Calculated properties

According to DFT-PBEsol, the orthorhombic Zr₆N₂O(001) surface in Pnnm, no. 58 (9.7 Å thin film) has a γ_surf of 2.34 J m⁻².
According to SevenNet-0 (machine-learned potential), the hexagonal Sc₄InSnC₂(112̄0) surface in P6̄m2, no. 187 (5.0 Å thin film) has a γ_surf of 1.30 J m⁻².
According to DFT-r2SCAN, the tetragonal Ta₃IrRh₂(101) surface in P4/mmm, no. 123 (11.0 Å thin film) has a γ_surf of 2.79 J m⁻².
According to DFT-PBEsol, the tetragonal Sc₄RhGa₃(110) surface in P4/mmm, no. 123 (4.7 Å thin film) has a γ_surf of 1.43 J m⁻².
At the MS0 level, the cubic NaLi₂Sb(110) surface in Fm3̄m, no. 225 (7.2 Å thin film) (remark: doubtful: it includes the strain energy of another functional's geometry) shows a γ_surf of 0.57 J m⁻².
At the SevenNet-l3i5 (machine-learned potential) level, the tetragonal CeRu₄Sn₆(001) surface in I4̄2m, no. 121 (9.7 Å thin film) shows a γ_surf of 0.99 J m⁻².
According to DFT-PBEsol, the fluorite-type titanium hydride(111) surface (10.1 Å thin film) has a γ_surf of 1.54 J m⁻².
According to DFT-r2SCAN, the (10-11) surface of Co7Ni2 in P-31m (9.4 Å film) has a γ_surf of 2.66 J m⁻².